Calculated properties

Compound; Symmetry; Theory; Calculated band gap [eV]
C₂N₂NbTa₃; Pmm2, orthorhombic; LAK; 0.00